Calculated properties

* V2W6CN7 [P3m1], S substituting for N (site 3 of 7), 14.3% S: PBEsol density of states within about 0.4 eV of the Fermi level 0.432 states/eV per atom
* C₅Ti₃V₂ [C2/m], neutral C vacancy (Vac_C) (site 2 of 3), vs. pure elements, 30 atoms/cell: r2SCAN formation energy 0.25 eV
* K₂O₂Zn [Ibam], neutral Li interstitial defect (Liᵢ), vs. pure elements, 30 atoms/cell: r2SCAN+D4 formation energy 1.55 eV
* Ba3Mg4La [P4/mmm]: PBEsol formation energy -0.06 eV/atom
* MgZn2O3 [C2221], (110) surface, 8.6 Å film: HSE06 ionization energy 7.01 eV
* Ni₂Pt₃Y [P6/mmm], neutral H interstitial defect (Hᵢ), vs. pure elements, 36 atoms/cell: N12 (remark: doubtful: it includes the strain energy of another functional's geometry) formation energy 0.51 eV
* Mg₃Pt₂Zr(110) surface [Pmc2₁], t_film = 7.4 Å: PBEsol density of states within about 0.2 eV of the Fermi level 0.639 states/eV per atom
* AgCu2AuSn2 [C2/c], Hg substituting for Ag, 1 in 6: optPBE-vdW density of states within about 0.4 eV of the Fermi level 0.332 states/eV per atom
* Se₅SrY₄ [C2/m]: r2SCAN volume 25.0 Å³/atom
* GaInNSb(100) surface [Pmn2₁], t_film = 11.5 Å: r2SCAN mean distance to the nearest neighbour 2.147 Å, distance between the film's outermost nuclei 11.08 Å, shortest distance between two atoms 1.840 Å
* C₂NbTa₂W [P3m1], neutral Ta vacancy (V_Ta) (site 1 of 2), 24-atom supercell: HISS density of states within about 0.4 eV of the Fermi level 0.254 states/eV per atom
* As₂BiLa₄Se [P2/m], W atom occupying a Bi lattice site (W_Bi), 1/4 substitution: r2SCAN substitution energy 6.30 eV
* CoNiSi2 [P21], (001) surface, 13.3 Å film: vdW-DF2 (remark: doubtful: it includes the strain energy of another functional's geometry) surface energy 0.59 J/m2
* AgCaLaY(110) surface [P4mm], t_film = 7.7 Å: HSE06 calculated band gap 0.00 eV
* Mg3Y3PtSi2 [P31m], As substituting for Si, 1 in 12: PBEsol density of states within about 0.4 eV of the Fermi level 0.386 states/eV per atom
* Cu₃NaS₂Te₂Zr [Cmm2]: LDA formation energy -0.67 eV/atom
* Al₈Co₃Cu₂ [Cmmm], Rh atom occupying a Co lattice site (Rh_Co) (8-fold site), 1/6 substitution: PET-OMat-S (machine-learned potential) substitution energy -0.99 eV
* orthorhombic lead monoxide, Ta atom occupying a Pb lattice site (Ta_Pb), 1/16 substitution: r2SCAN+rVV10 substitution energy -0.46 eV
* AsIrSb, film with its surfaces parallel to the (001) planes, approximately 9 Å thick, indexed in the ordered unit cell, with P on the outermost As sites: PBEsol mean distance to the nearest neighbour 2.412 Å, height between the outermost atoms 6.973 Å, distance from a replaced site to the nearest atom of the rest of the film 2.242 Å
* Pb7GaSn [P312]: vdW-DF-cx density of states within about 0.4 eV of the Fermi level 0.445 states/eV per atom
* Cs₈S₂SeTe [C2/m]: r2SCAN mean electron effective mass 0.35 m_e
* Al₅Cu₂NiRu₆ [P4mm]: LDA formation energy -0.34 eV/atom
* HfTa5Mo4 [P4/mmm], (101) surface, 9.5 Å film: HISS calculated band gap 0.00 eV
* MnNbRh₆ [P4/mmm]: r2SCAN lattice constant a 5.428 Å, lattice constant c 3.839 Å
* MgNiSn₂ [Cmmm]: PBEsol formation energy -0.19 eV/atom
* AlGa₃I₄S₄ [Cm]: BEEF-vdW mean electron effective mass 0.43 m_e
* NiAs-type magnesium telluride, Ta atom occupying a Mg lattice site (Ta_Mg), 1/36 substitution: LDA (remark: doubtful: the moment doesn't fit the electron count, so bands are partly filled on this k-mesh) net spin moment of the cell 2.5 μB, largest spin moment on one atom 1.699 μB
* M'-type gadolinium tantalate, Ru atom occupying a Ta lattice site (Ru_Ta), 1/4 substitution: PBEsol lattice constant a 5.139 Å, lattice constant b 5.477 Å, lattice constant c 5.337 Å, mean distance from the doped site to its 6 nearest neighbours 1.973 Å, change in volume per atom -0.203 %
* FeIn₂O₄ [I4₁/amd], Sb atom occupying a Fe lattice site (Sb_Fe), 1/4 substitution: r2SCAN (remark: doubtful: it includes the strain energy of another functional's geometry) substitution energy 1.68 eV
* ZnGePAs [Cc]: HSE06 lattice constant a 7.901 Å, lattice constant b 7.902 Å, lattice constant c 6.736 Å, density 4.733 g/cm³, mean distance to the nearest neighbour 2.372 Å, β of the conventional cell 125.5 °
* AsS₂Sb₂ [C2/m], Nb atom occupying a Sb lattice site (Nb_Sb) (3-fold site), 1/12 substitution: r2SCAN+D3(BJ) substitution energy 0.78 eV
* In₇Sn₃ [P6₃mc], Hg atom occupying an In lattice site (Hg_In) (6-fold site), 1/28 substitution: PBEsol lattice constant a 10.23 Å, lattice constant c 5.869 Å, mean distance from the doped site to its 6 nearest neighbours 2.940 Å, change in volume per atom -0.423 %